Relaxed structures from a DFT study of interstitial Li at the coherent twin boundary on (111) in BP (F-43m); a rotation twin

They can include metastable forms, forms that only their symmetry keeps from distorting, and reference structures, such as a clean host or a free molecule. Many lattices were held, and may come from another functional. Learned potentials proposed many of the starting structures, and made any amorphous part.

A periodic cell with the fault and a point defect at one site (168 B, 1 Li and 168 P atoms, charge +1), relaxed in r2SCAN:
337
Lattice="9.6139 -5.5506 0 0 11.1011 0 0 0 36.678" pbc="T T T"
P 4.805 -2.775 1.928
P 8.008 -2.772 1.926
P 0 0 1.927
P 3.21 0.001 1.926
P 6.409 -0.001 1.931
P 1.606 2.779 1.926
P 4.809 2.776 1.929
P 8.01 2.769 1.926
P 0 5.548 1.929
P 3.205 5.55 1.931
P 6.404 5.551 1.926
P 1.604 8.32 1.926
B 6.407 -3.7 2.582
B 1.606 -0.927 2.57
B 4.808 -0.926 2.588
B 8.012 -0.924 2.588
B 6.409 1.849 2.588
B 0 1.854 2.57
B 3.207 1.851 2.583
B 1.603 4.627 2.588
B 4.806 4.624 2.588
B 8.009 4.623 2.57
B 0 7.398 2.583
B 3.206 7.399 2.588
P 6.387 -3.688 4.543
P 0.001 1.893 4.523
P 3.227 1.862 4.543
P 7.974 4.603 4.522
P 0 7.374 4.543
P 1.641 10.153 4.522
P 4.812 -0.925 4.551
P 8.008 -0.923 4.551
P 6.408 1.845 4.55
P 1.606 4.628 4.551
P 4.802 4.626 4.551
P 3.206 7.395 4.551
B 7.969 -4.601 5.195
B 3.221 -1.861 5.215
B 6.41 -1.846 5.213
B 1.646 0.949 5.195
B 4.812 0.921 5.213
B 8.007 0.922 5.213
B 0 3.719 5.215
B 3.204 3.704 5.213
B 6.393 3.69 5.215
B 1.607 6.473 5.213
B 4.803 6.472 5.213
B 0 9.2 5.195
Li 0 -0.001 5.869
P 7.973 -4.604 7.207
P 3.208 -1.853 7.176
P 6.404 -1.846 7.175
P 1.642 0.947 7.207
P 4.814 0.926 7.175
P 8.01 0.918 7.175
P 0 3.703 7.176
P 3.21 3.704 7.175
P 6.406 3.698 7.176
P 1.605 6.468 7.175
P 4.8 6.476 7.175
P 0 9.205 7.207
B 4.808 -2.777 7.835
B 8.008 -2.758 7.841
B 3.222 -0.007 7.841
B 6.41 -0.001 7.835
B 1.606 2.792 7.841
B 4.806 2.774 7.835
B 7.998 2.763 7.841
B 3.205 5.549 7.835
B 6.393 5.544 7.841
B 0 5.551 7.835
B 1.616 8.313 7.841
B 0 -0.001 7.887
P 4.808 -2.777 9.821
P 8.011 -2.771 9.826
P 0 -0.001 9.848
P 3.21 -0.003 9.827
P 6.409 -0.001 9.821
P 1.603 2.779 9.826
P 4.806 2.774 9.821
P 8.008 2.771 9.826
P 3.205 5.55 9.821
P 6.405 5.548 9.827
P 0 5.551 9.821
P 1.606 8.322 9.827
B 8.007 -4.623 10.483
B 3.207 -1.852 10.481
B 6.407 -1.849 10.481
B 1.608 0.927 10.483
B 4.809 0.925 10.481
B 8.011 0.922 10.48
B 0 3.702 10.481
B 3.206 3.701 10.481
B 6.407 3.698 10.481
B 1.603 6.473 10.481
B 4.805 6.475 10.481
B 0 9.244 10.483
P 8.01 -4.625 12.443
P 3.206 -1.851 12.441
P 6.409 -1.85 12.44
P 1.604 0.925 12.443
P 4.808 0.925 12.44
P 8.012 0.924 12.44
P 0 3.701 12.441
P 3.205 3.7 12.44
P 6.409 3.7 12.441
P 1.603 6.474 12.44
P 4.806 6.475 12.44
P 0 9.249 12.443
B 6.408 -3.7 13.092
B 1.603 -0.926 13.091
B 4.807 -0.925 13.092
B 8.011 -0.926 13.092
B 6.41 1.85 13.092
B 0 1.85 13.091
B 3.206 1.851 13.092
B 1.603 4.625 13.092
B 4.807 4.625 13.092
B 8.011 4.625 13.091
B 0 7.399 13.092
B 3.204 7.4 13.092
P 6.409 -3.7 15.054
P 1.602 -0.925 15.054
P 4.807 -0.925 15.054
P 8.012 -0.925 15.054
P 0 1.85 15.054
P 3.205 1.851 15.054
P 6.409 1.85 15.054
P 1.602 4.626 15.054
P 4.807 4.626 15.054
P 8.012 4.626 15.054
P 0 7.4 15.054
P 3.205 7.401 15.054
B 4.807 -2.775 15.705
B 8.011 -2.775 15.705
B 0 0 15.705
B 3.205 0 15.705
B 6.409 0 15.705
B 1.602 2.775 15.705
B 4.807 2.775 15.705
B 8.012 2.775 15.705
B 0 5.55 15.705
B 3.205 5.551 15.705
B 6.409 5.551 15.705
B 1.602 8.326 15.705
P 4.807 -2.775 17.667
P 8.011 -2.775 17.667
P 0 0.001 17.667
P 3.204 0.001 17.667
P 6.409 0.001 17.667
P 1.602 2.776 17.667
P 4.807 2.776 17.667
P 8.012 2.776 17.667
P 0 5.551 17.667
P 3.205 5.551 17.667
P 6.409 5.551 17.667
P 1.602 8.327 17.667
B 8.011 -4.625 18.319
B 3.204 -1.849 18.319
B 6.409 -1.85 18.319
B 1.602 0.926 18.319
B 4.807 0.926 18.319
B 8.011 0.926 18.319
B 0 3.701 18.319
B 3.205 3.701 18.319
B 6.409 3.701 18.319
B 1.602 6.476 18.319
B 4.807 6.476 18.319
B 0 9.252 18.319
P 8.011 -4.624 20.281
P 3.204 -1.849 20.281
P 6.409 -1.849 20.281
P 1.602 0.926 20.281
P 4.807 0.926 20.281
P 8.011 0.926 20.281
P 0 3.701 20.281
P 3.204 3.701 20.281
P 6.409 3.701 20.281
P 1.602 6.477 20.281
P 4.807 6.477 20.281
P 0 9.252 20.281
B 6.409 -3.7 20.933
B 1.602 -0.924 20.933
B 4.807 -0.924 20.933
B 8.011 -0.924 20.933
B 0 1.851 20.933
B 3.204 1.851 20.933
B 6.409 1.851 20.933
B 1.602 4.626 20.933
B 4.807 4.626 20.933
B 8.011 4.626 20.933
B 0 7.402 20.933
B 3.204 7.402 20.933
P 6.409 -3.699 22.894
P 1.602 -0.924 22.894
P 4.807 -0.924 22.894
P 8.011 -0.924 22.894
P 0 1.851 22.894
P 3.204 1.851 22.895
P 6.409 1.851 22.894
P 1.602 4.627 22.894
P 4.807 4.627 22.894
P 8.011 4.627 22.895
P 0 7.402 22.894
P 3.204 7.402 22.894
B 4.806 -2.774 23.547
B 8.011 -2.774 23.547
B -0.001 0.001 23.547
B 3.204 0.001 23.547
B 6.409 0.001 23.547
B 1.602 2.776 23.547
B 4.806 2.776 23.547
B 8.011 2.777 23.547
B -0.001 5.552 23.547
B 3.204 5.552 23.547
B 6.409 5.552 23.547
B 1.602 8.327 23.547
P 4.806 -2.774 25.507
P 8.011 -2.774 25.507
P 0 0.001 25.507
P 3.204 0.001 25.507
P 6.409 0.001 25.507
P 1.602 2.777 25.507
P 4.807 2.777 25.507
P 8.011 2.777 25.507
P 0 5.552 25.507
P 3.204 5.552 25.507
P 6.409 5.552 25.507
P 1.602 8.327 25.507
B 8.011 -4.624 26.161
B 3.204 -1.849 26.161
B 6.409 -1.849 26.161
B 1.602 0.926 26.161
B 4.806 0.926 26.161
B 8.011 0.926 26.161
B -0.001 3.702 26.161
B 3.204 3.701 26.161
B 6.409 3.701 26.161
B 1.602 6.477 26.161
B 4.806 6.477 26.161
B 0 9.252 26.161
P 8.011 -4.624 28.146
P 3.204 -1.849 28.146
P 6.409 -1.849 28.146
P 1.602 0.926 28.146
P 4.807 0.926 28.146
P 8.011 0.926 28.146
P 0 3.702 28.146
P 3.204 3.701 28.146
P 6.409 3.701 28.146
P 1.602 6.477 28.146
P 4.807 6.477 28.146
P 0 9.252 28.145
B 4.807 -2.774 28.804
B 8.011 -2.774 28.804
B 0 0.001 28.804
B 3.204 0.001 28.804
B 6.409 0.001 28.804
B 1.602 2.776 28.804
B 4.807 2.776 28.804
B 8.011 2.776 28.804
B 0 5.552 28.804
B 3.204 5.552 28.804
B 6.409 5.552 28.804
B 1.602 8.327 28.804
P 4.807 -2.774 30.762
P 8.011 -2.774 30.762
P 0 0.001 30.762
P 3.204 0.001 30.762
P 6.409 0.001 30.762
P 1.602 2.776 30.762
P 4.807 2.776 30.762
P 8.011 2.776 30.762
P 0 5.551 30.762
P 3.204 5.552 30.762
P 6.409 5.552 30.762
P 1.602 8.327 30.762
B 6.409 -3.699 31.416
B 1.602 -0.924 31.415
B 4.807 -0.924 31.415
B 8.011 -0.924 31.415
B 0 1.851 31.415
B 3.204 1.851 31.416
B 6.409 1.851 31.415
B 1.602 4.626 31.415
B 4.807 4.626 31.415
B 8.011 4.626 31.415
B 0 7.402 31.415
B 3.204 7.402 31.415
P 6.409 -3.7 33.376
P 1.602 -0.925 33.376
P 4.807 -0.925 33.376
P 8.011 -0.925 33.376
P 0 1.851 33.376
P 3.204 1.851 33.376
P 6.409 1.851 33.376
P 1.602 4.626 33.376
P 4.807 4.626 33.376
P 8.011 4.626 33.376
P 0 7.401 33.376
P 3.204 7.401 33.376
B 8.011 -4.625 34.03
B 3.204 -1.85 34.03
B 6.409 -1.85 34.03
B 1.602 0.926 34.03
B 4.807 0.926 34.03
B 8.011 0.925 34.03
B 0 3.701 34.03
B 3.205 3.701 34.03
B 6.409 3.701 34.03
B 1.602 6.476 34.03
B 4.806 6.476 34.03
B 0 9.251 34.03
P 8.011 -4.625 35.991
P 3.205 -1.85 35.99
P 6.408 -1.849 35.991
P 1.603 0.925 35.991
P 4.808 0.925 35.991
P 8.011 0.924 35.991
P 0 3.701 35.99
P 3.206 3.701 35.991
P 6.409 3.7 35.991
P 1.602 6.474 35.991
P 4.806 6.476 35.991
P 0 9.25 35.991
B 4.807 -2.775 36.646
B 8.011 -2.775 36.644
B 0 0 36.644
B 3.206 0 36.644
B 6.409 0 36.647
B 1.603 2.776 36.644
B 4.807 2.775 36.646
B 8.011 2.774 36.644
B 0 5.55 36.646
B 3.205 5.55 36.647
B 6.408 5.551 36.644
B 1.603 8.324 36.644

A periodic cell with the fault and a point defect at one site (168 B, 1 Li and 168 P atoms, charge +1), relaxed in r2SCAN:
337
Lattice="9.6139 -5.5506 0 0 11.1011 0 0 0 36.678" pbc="T T T"
P 4.806 -2.774 1.93
P 8.011 -2.774 1.93
P -0.001 0.001 1.93
P 3.204 0.001 1.93
P 6.408 0.001 1.93
P 1.602 2.776 1.93
P 4.806 2.776 1.93
P 8.011 2.776 1.93
P -0.001 5.552 1.93
P 3.204 5.552 1.93
P 6.409 5.552 1.93
P 1.602 8.327 1.93
B 6.409 -3.699 2.583
B 1.602 -0.924 2.583
B 4.806 -0.924 2.583
B 8.011 -0.924 2.583
B -0.001 1.851 2.583
B 3.204 1.851 2.584
B 6.409 1.851 2.583
B 1.602 4.626 2.583
B 4.806 4.626 2.583
B 8.011 4.627 2.583
B -0.001 7.402 2.583
B 3.204 7.402 2.583
P 6.409 -3.699 4.544
P 1.602 -0.924 4.544
P 4.807 -0.924 4.544
P 8.011 -0.924 4.544
P 0 1.851 4.544
P 3.204 1.851 4.544
P 6.409 1.851 4.544
P 1.602 4.626 4.544
P 4.807 4.626 4.544
P 8.011 4.626 4.544
P 0 7.401 4.544
P 3.204 7.401 4.544
B 8.011 -4.625 5.197
B 3.205 -1.849 5.197
B 6.409 -1.849 5.198
B 1.602 0.926 5.198
B 4.807 0.926 5.198
B 8.011 0.926 5.198
B 0 3.701 5.197
B 3.205 3.701 5.198
B 6.409 3.701 5.197
B 1.603 6.476 5.198
B 4.807 6.477 5.198
B 0 9.251 5.197
P 8.011 -4.625 7.157
P 3.206 -1.851 7.156
P 6.409 -1.849 7.157
P 1.603 0.926 7.157
P 4.808 0.926 7.157
P 8.012 0.925 7.157
P 0 3.702 7.156
P 3.205 3.701 7.157
P 6.408 3.7 7.156
P 1.603 6.475 7.157
P 4.806 6.476 7.157
P 0 9.25 7.157
B 4.808 -2.775 7.813
B 8.012 -2.774 7.811
B 0 0 7.811
B 3.206 0 7.811
B 6.41 0.001 7.814
B 1.603 2.777 7.811
B 4.807 2.775 7.813
B 8.011 2.775 7.811
B 0.001 5.552 7.813
B 3.205 5.551 7.814
B 6.408 5.55 7.811
B 1.604 8.325 7.811
P 4.81 -2.777 9.797
P 8.011 -2.77 9.794
P 0.001 0 9.795
P 3.211 -0.002 9.794
P 6.41 0 9.8
P 1.605 2.781 9.794
P 4.806 2.774 9.797
P 8.008 2.772 9.794
P 6.405 5.549 9.794
P 0.001 5.553 9.797
P 3.206 5.55 9.8
P 1.608 8.322 9.795
B 8.009 -4.624 10.443
B 1.607 0.927 10.443
B 0.001 9.247 10.443
B 3.208 -1.852 10.456
B 6.409 -1.849 10.462
B 4.809 0.925 10.462
B 8.012 0.924 10.462
B 0.001 3.703 10.456
B 3.207 3.701 10.462
B 6.408 3.699 10.456
B 1.604 6.474 10.462
B 4.807 6.476 10.462
P 7.974 -4.603 12.391
P 3.228 -1.864 12.413
P 6.409 -1.846 12.421
P 1.642 0.947 12.391
P 4.813 0.923 12.422
P 8.009 0.921 12.421
P 0.001 3.726 12.413
P 3.207 3.705 12.421
P 6.388 3.687 12.413
P 1.607 6.472 12.421
P 4.803 6.473 12.421
P 0.001 9.206 12.391
B 6.394 -3.692 13.085
B 1.647 -0.951 13.063
B 4.812 -0.923 13.084
B 8.008 -0.923 13.083
B 6.411 1.845 13.084
B 0.001 1.9 13.063
B 3.222 1.859 13.085
B 1.608 4.627 13.083
B 4.804 4.627 13.084
B 7.969 4.6 13.063
B 0.001 7.381 13.085
B 3.205 7.395 13.083
Li 0.001 -0.001 13.728
P 6.407 -3.699 15.048
P 4.815 -0.928 15.047
P 8.011 -0.92 15.047
P 6.406 1.844 15.047
P 3.209 1.851 15.048
P 1.605 4.631 15.047
P 4.802 4.623 15.047
P 0.001 7.396 15.048
P 3.21 7.395 15.047
P 1.642 -0.948 15.076
P 0.001 1.894 15.076
P 7.974 4.602 15.077
B 4.807 -2.776 15.705
B 7.999 -2.765 15.711
B 3.223 0.005 15.711
B 6.41 -0.001 15.705
B 1.617 2.786 15.711
B 4.809 2.775 15.705
B 8.01 2.757 15.711
B 0.001 5.548 15.705
B 3.206 5.549 15.705
B 6.394 5.556 15.711
B 1.607 8.308 15.711
B 0.001 -0.001 15.752
P 4.808 -2.777 17.669
P 8.01 -2.773 17.674
P 0.001 -0.001 17.694
P 3.21 -0.001 17.674
P 6.41 -0.001 17.669
P 1.606 2.778 17.674
P 4.808 2.774 17.669
P 8.011 2.77 17.674
P 0.001 5.549 17.669
P 3.206 5.549 17.669
P 6.406 5.55 17.674
P 1.605 8.32 17.674
B 8.007 -4.624 18.326
B 3.207 -1.852 18.323
B 6.408 -1.85 18.324
B 1.609 0.927 18.326
B 4.811 0.925 18.324
B 8.013 0.921 18.324
B 0.001 3.7 18.323
B 3.208 3.701 18.324
B 6.409 3.698 18.323
B 1.603 6.471 18.324
B 4.805 6.476 18.324
B 0.001 9.244 18.326
P 8.011 -4.626 20.289
P 3.206 -1.852 20.286
P 6.409 -1.851 20.286
P 1.605 0.925 20.289
P 4.809 0.924 20.286
P 8.012 0.923 20.286
P 0.001 3.7 20.286
P 3.207 3.7 20.286
P 6.41 3.699 20.286
P 1.604 6.473 20.286
P 4.807 6.475 20.286
P 0.001 9.248 20.289
B 6.409 -3.701 20.938
B 1.604 -0.927 20.937
B 4.807 -0.926 20.938
B 8.012 -0.927 20.938
B 0.001 1.849 20.937
B 3.207 1.85 20.938
B 6.411 1.849 20.938
B 1.604 4.624 20.938
B 4.808 4.625 20.938
B 8.012 4.624 20.938
B 0.001 7.397 20.938
B 3.205 7.399 20.938
P 6.41 -3.701 22.901
P 1.603 -0.926 22.9
P 4.808 -0.926 22.9
P 8.012 -0.927 22.9
P 0.001 1.849 22.9
P 3.206 1.849 22.901
P 6.41 1.849 22.9
P 1.603 4.624 22.9
P 4.808 4.624 22.9
P 8.012 4.624 22.9
P 0.001 7.399 22.9
P 3.205 7.4 22.9
B 4.807 -2.776 23.552
B 8.012 -2.777 23.552
B 0.001 -0.001 23.551
B 3.205 -0.001 23.552
B 6.41 -0.001 23.552
B 1.603 2.774 23.552
B 4.808 2.774 23.552
B 8.012 2.774 23.552
B 0.001 5.549 23.552
B 3.205 5.549 23.551
B 6.41 5.549 23.552
B 1.603 8.324 23.552
P 4.807 -2.776 25.513
P 8.012 -2.776 25.512
P 0.001 -0.001 25.512
P 3.205 -0.001 25.513
P 6.41 -0.001 25.512
P 1.603 2.774 25.513
P 4.807 2.774 25.513
P 8.012 2.774 25.513
P 0 5.55 25.512
P 3.205 5.55 25.512
P 6.41 5.55 25.513
P 1.603 8.325 25.512
B 8.012 -4.627 26.165
B 3.205 -1.851 26.165
B 6.41 -1.851 26.165
B 1.602 0.924 26.166
B 4.807 0.924 26.166
B 8.012 0.924 26.166
B 0 3.7 26.165
B 3.205 3.699 26.165
B 6.41 3.699 26.166
B 1.603 6.475 26.165
B 4.807 6.475 26.166
B 0 9.25 26.166
P 8.011 -4.626 28.15
P 3.205 -1.85 28.15
P 6.409 -1.85 28.15
P 1.602 0.925 28.15
P 4.807 0.925 28.151
P 8.011 0.925 28.151
P 0 3.7 28.15
P 3.204 3.7 28.15
P 6.409 3.7 28.151
P 1.602 6.475 28.15
P 4.807 6.476 28.151
P 0 9.251 28.15
B 4.807 -2.775 28.808
B 8.011 -2.775 28.807
B 0 0 28.808
B 3.204 0 28.808
B 6.409 0 28.808
B 1.602 2.775 28.808
B 4.807 2.775 28.808
B 8.011 2.775 28.808
B 0 5.551 28.808
B 3.204 5.551 28.808
B 6.409 5.551 28.808
B 1.602 8.326 28.807
P 4.806 -2.774 30.766
P 8.011 -2.775 30.766
P -0.001 0.001 30.766
P 3.204 0.001 30.766
P 6.408 0.001 30.766
P 1.601 2.776 30.766
P 4.806 2.776 30.767
P 8.011 2.776 30.766
P -0.001 5.551 30.766
P 3.204 5.551 30.766
P 6.408 5.551 30.766
P 1.601 8.327 30.766
B 6.409 -3.7 31.419
B 1.602 -0.924 31.419
B 4.806 -0.924 31.419
B 8.011 -0.924 31.419
B -0.001 1.851 31.419
B 3.204 1.851 31.419
B 6.408 1.851 31.419
B 1.602 4.626 31.419
B 4.806 4.626 31.419
B 8.011 4.626 31.419
B -0.001 7.402 31.419
B 3.204 7.402 31.418
P 6.408 -3.699 33.38
P 9.613 -3.699 33.38
P 1.601 -0.924 33.38
P 4.806 -0.924 33.38
P 8.011 -0.924 33.38
P 3.204 1.851 33.38
P 6.408 1.851 33.38
P 9.613 1.851 33.38
P 1.601 4.626 33.38
P 4.806 4.626 33.38
P 8.01 4.626 33.38
P 3.204 7.402 33.38
B 8.011 -4.624 34.033
B 3.204 -1.849 34.033
B 6.408 -1.849 34.032
B 1.601 0.926 34.033
B 4.806 0.926 34.033
B 8.011 0.926 34.033
B -0.001 3.702 34.033
B 3.204 3.701 34.033
B 6.408 3.702 34.033
B 9.613 3.702 34.033
B 1.601 6.477 34.032
B 4.806 6.477 34.032
P 8.011 -4.624 35.994
P 3.204 -1.849 35.994
P 6.408 -1.849 35.994
P 9.613 -1.849 35.994
P 1.601 0.926 35.994
P 4.806 0.926 35.994
P 8.011 0.926 35.994
P 3.204 3.701 35.994
P 6.408 3.701 35.994
P 1.601 6.477 35.994
P 4.806 6.477 35.994
P -0.001 9.252 35.994
B 4.806 -2.774 36.647
B 8.011 -2.774 36.647
B -0.001 0.001 36.647
B 3.204 0.001 36.647
B 6.408 0.001 36.647
B 1.602 2.776 36.647
B 4.806 2.776 36.647
B 8.011 2.776 36.647
B -0.001 5.552 36.647
B 3.204 5.552 36.647
B 6.408 5.552 36.647
B 1.601 8.327 36.647

A periodic cell with the fault and a point defect at one site (168 B, 1 Li and 168 P atoms, charge +1), relaxed in r2SCAN:
337
Lattice="9.6139 -5.5506 0 0 11.1011 0 0 0 36.678" pbc="T T T"
P 4.807 -2.775 1.938
P 8.012 -2.775 1.939
P 0.001 0.001 1.939
P 3.205 0.001 1.939
P 6.41 0.001 1.938
P 1.603 2.776 1.939
P 4.807 2.776 1.938
P 8.012 2.776 1.938
P 0.001 5.551 1.938
P 3.205 5.551 1.938
P 6.41 5.551 1.939
P 1.603 8.326 1.939
B 6.41 -3.7 2.59
B 1.603 -0.924 2.591
B 4.807 -0.924 2.591
B 8.012 -0.924 2.591
B 0.001 1.851 2.591
B 3.205 1.851 2.591
B 6.41 1.851 2.591
B 1.603 4.626 2.591
B 4.807 4.626 2.59
B 8.012 4.626 2.591
B 0.001 7.401 2.59
B 3.205 7.401 2.59
P 6.409 -3.7 4.552
P 1.602 -0.924 4.552
P 4.807 -0.924 4.552
P 8.012 -0.924 4.552
P 0 1.851 4.552
P 3.205 1.851 4.552
P 6.409 1.851 4.552
P 1.602 4.626 4.552
P 4.807 4.626 4.552
P 8.012 4.626 4.552
P 0 7.401 4.552
P 3.205 7.402 4.552
B 8.012 -4.625 5.205
B 3.205 -1.849 5.205
B 6.409 -1.849 5.204
B 1.602 0.926 5.204
B 4.807 0.926 5.205
B 8.012 0.926 5.205
B 0 3.701 5.205
B 3.205 3.701 5.205
B 6.409 3.701 5.205
B 1.602 6.477 5.204
B 4.807 6.476 5.205
B 0 9.252 5.205
P 8.011 -4.625 7.165
P 3.204 -1.849 7.165
P 6.409 -1.849 7.165
P 1.602 0.926 7.165
P 4.807 0.926 7.165
P 8.011 0.926 7.165
P 0 3.701 7.165
P 3.204 3.701 7.165
P 6.409 3.701 7.165
P 1.602 6.476 7.165
P 4.807 6.477 7.165
P 0 9.252 7.165
B 4.807 -2.774 7.819
B 8.011 -2.774 7.819
B 0 0.001 7.819
B 3.204 0.001 7.819
B 6.409 0.001 7.819
B 1.602 2.776 7.819
B 4.807 2.776 7.819
B 8.011 2.776 7.819
B 0 5.551 7.819
B 3.204 5.551 7.819
B 6.409 5.551 7.819
B 1.602 8.327 7.819
P 4.806 -2.775 9.803
P 8.011 -2.775 9.804
P -0.001 0.001 9.803
P 3.204 0.001 9.804
P 6.409 0.001 9.803
P 1.602 2.776 9.803
P 4.806 2.776 9.803
P 8.011 2.776 9.804
P -0.001 5.551 9.803
P 3.204 5.551 9.803
P 6.409 5.551 9.804
P 1.602 8.327 9.804
B 8.011 -4.625 10.462
B 3.204 -1.849 10.462
B 6.408 -1.85 10.462
B 1.602 0.926 10.462
B 4.806 0.926 10.462
B 8.011 0.926 10.462
B -0.001 3.701 10.462
B 3.204 3.701 10.462
B 6.408 3.701 10.462
B 1.602 6.476 10.462
B 4.806 6.476 10.462
B -0.001 9.252 10.462
P 8.011 -4.625 12.42
P 3.204 -1.85 12.42
P 6.408 -1.85 12.42
P 1.602 0.926 12.42
P 4.806 0.926 12.42
P 8.011 0.926 12.42
P -0.001 3.701 12.42
P 3.204 3.701 12.42
P 6.408 3.701 12.42
P 1.602 6.476 12.42
P 4.806 6.476 12.42
P -0.001 9.252 12.42
B 6.408 -3.7 13.073
B 1.601 -0.925 13.073
B 4.806 -0.925 13.073
B 8.011 -0.925 13.073
B -0.001 1.851 13.073
B 3.204 1.851 13.073
B 6.408 1.851 13.073
B 1.602 4.626 13.073
B 4.806 4.626 13.073
B 8.011 4.626 13.073
B -0.001 7.401 13.073
B 3.204 7.401 13.073
P 6.408 -3.7 15.034
P 1.601 -0.925 15.034
P 4.806 -0.925 15.034
P 8.011 -0.925 15.034
P -0.001 1.851 15.034
P 3.204 1.851 15.034
P 6.408 1.85 15.034
P 1.601 4.626 15.034
P 4.806 4.626 15.034
P 8.011 4.626 15.034
P -0.001 7.401 15.034
P 3.204 7.401 15.034
B 4.806 -2.775 15.688
B 8.011 -2.775 15.688
B -0.001 0 15.688
B 3.204 0 15.688
B 6.409 0 15.688
B 1.601 2.775 15.688
B 4.806 2.776 15.688
B 8.01 2.775 15.688
B -0.001 5.551 15.688
B 3.204 5.551 15.688
B 6.408 5.551 15.688
B 1.601 8.326 15.688
P 4.807 -2.776 17.648
P 8.011 -2.775 17.648
P 3.205 0 17.649
P 6.41 0 17.648
P 1.602 2.776 17.649
P 4.806 2.775 17.648
P 8.01 2.775 17.648
P -0.001 5.552 17.648
P 3.204 5.552 17.648
P 6.407 5.55 17.648
P 9.612 5.55 17.648
P 1.602 8.326 17.648
B 3.205 -1.851 18.302
B 6.409 -1.85 18.303
B 9.613 -1.849 18.302
B 1.601 0.925 18.302
B 4.807 0.925 18.302
B 8.011 0.925 18.304
B 3.204 3.702 18.302
B 6.408 3.7 18.303
B 9.612 3.7 18.302
B 1.602 6.476 18.303
B 4.806 6.476 18.305
B 8.01 6.475 18.302
P 6.411 -1.852 20.264
P 9.612 -1.845 20.261
P 1.602 0.925 20.263
P 4.812 0.923 20.261
P 8.011 0.925 20.266
P 3.205 3.705 20.262
P 6.407 3.699 20.264
P 9.61 3.697 20.261
P 1.602 6.478 20.264
P 4.806 6.475 20.266
P 8.006 6.474 20.262
P 3.208 9.247 20.261
B 9.61 -3.699 20.906
B 4.809 -0.927 20.918
B 8.01 -0.925 20.923
B 9.613 1.849 20.923
B 3.207 1.852 20.906
B 6.41 1.85 20.923
B 1.602 4.627 20.918
B 4.807 4.626 20.923
B 8.009 4.624 20.918
B 3.204 7.399 20.923
B 6.407 7.401 20.923
B 1.602 10.172 20.906
P 9.576 -3.679 22.858
P 4.829 -0.939 22.879
P 8.01 -0.921 22.886
P 6.414 1.848 22.886
P 9.61 1.846 22.886
P 3.242 1.872 22.858
P 4.808 4.63 22.886
P 7.989 4.612 22.879
P 1.602 4.651 22.879
P 3.208 7.397 22.886
P 6.404 7.399 22.886
P 1.602 10.132 22.858
B 3.248 -0.026 23.53
B 6.413 0.002 23.548
B 9.609 0.002 23.548
B 1.602 2.825 23.53
B 8.012 2.77 23.548
B 9.57 5.525 23.53
B 3.209 5.552 23.548
B 6.405 5.553 23.548
B 4.807 8.32 23.548
B 7.995 -2.766 23.551
B 4.823 2.784 23.551
B 1.602 8.306 23.55
Li 1.603 0.924 24.205
P 8.008 -2.774 25.512
P 3.244 -0.023 25.542
P 6.416 -0.002 25.511
P 9.612 0.006 25.51
P 1.602 2.82 25.542
P 4.81 2.776 25.512
P 8.007 2.77 25.511
P 6.402 5.548 25.511
P 9.575 5.527 25.542
P 3.207 5.556 25.511
P 1.602 8.322 25.512
P 4.812 8.32 25.51
B 6.408 -1.85 26.17
B 9.6 -1.839 26.177
B 1.602 0.924 26.223
B 4.824 0.93 26.177
B 8.011 0.924 26.17
B 3.218 3.711 26.177
B 6.41 3.7 26.17
B 9.61 3.682 26.177
B 1.602 6.474 26.17
B 4.807 6.475 26.17
B 7.995 6.48 26.177
B 3.208 9.233 26.176
P 6.409 -1.851 28.157
P 9.61 -1.848 28.162
P 1.603 0.924 28.182
P 4.812 0.926 28.162
P 8.012 0.924 28.156
P 3.208 3.703 28.162
P 6.41 3.7 28.157
P 1.602 6.474 28.157
P 4.807 6.475 28.156
P 8.007 6.476 28.162
P -0.001 9.245 28.162
P 3.206 9.245 28.162
B 4.809 -2.777 28.816
B 8.01 -2.775 28.817
B 3.21 -0.004 28.818
B 6.412 -0.001 28.816
B 1.603 2.78 28.818
B 4.809 2.776 28.817
B 8.01 2.773 28.816
B 6.407 5.549 28.816
B 9.609 5.547 28.818
B 0 5.552 28.816
B 3.205 5.552 28.816
B 1.603 8.323 28.817
P 4.808 -2.777 30.776
P 8.011 -2.776 30.776
P 3.207 -0.002 30.778
P 6.411 -0.001 30.776
P 1.603 2.776 30.778
P 4.808 2.775 30.776
P 8.011 2.774 30.776
P 6.409 5.55 30.776
P 9.613 5.549 30.778
P 0 5.551 30.776
P 3.205 5.551 30.776
P 1.603 8.324 30.776
B 6.41 -3.701 31.427
B 1.603 -0.926 31.427
B 4.809 -0.927 31.427
B 8.012 -0.926 31.427
B 0 1.85 31.427
B 3.206 1.85 31.427
B 6.41 1.849 31.427
B 1.603 4.626 31.427
B 4.807 4.625 31.427
B 8.011 4.624 31.427
B 0 7.4 31.427
B 3.205 7.4 31.427
P 6.41 -3.701 33.389
P 1.603 -0.926 33.389
P 4.808 -0.926 33.39
P 8.012 -0.925 33.389
P 0 1.85 33.389
P 3.205 1.85 33.389
P 6.41 1.85 33.389
P 1.603 4.626 33.389
P 4.807 4.625 33.389
P 8.012 4.625 33.39
P 0 7.4 33.389
P 3.205 7.4 33.389
B 8.012 -4.626 34.041
B 3.205 -1.85 34.041
B 6.41 -1.851 34.041
B 1.603 0.925 34.04
B 4.808 0.925 34.041
B 8.012 0.925 34.041
B 0.001 3.7 34.041
B 3.205 3.7 34.04
B 6.41 3.7 34.041
B 1.603 6.476 34.041
B 4.808 6.475 34.041
B 0.001 9.251 34.041
P 8.012 -4.625 36.003
P 3.205 -1.85 36.003
P 6.41 -1.85 36.003
P 1.603 0.925 36.003
P 4.808 0.925 36.003
P 8.012 0.925 36.003
P 0.001 3.701 36.003
P 3.205 3.7 36.003
P 6.41 3.7 36.003
P 1.603 6.476 36.003
P 4.808 6.476 36.003
P 0.001 9.251 36.003
B 4.808 -2.775 36.654
B 8.012 -2.775 36.654
B 0.001 0 36.655
B 3.205 0 36.654
B 6.41 0 36.654
B 1.603 2.775 36.654
B 4.808 2.775 36.654
B 8.012 2.776 36.654
B 0.001 5.551 36.654
B 3.205 5.551 36.654
B 6.41 5.551 36.654
B 1.603 8.326 36.654
